Simulation summary

With HSE06, we obtain for In3GaAlSb5 in Imm2 a theoretical minimum direct band gap of 0.591 eV.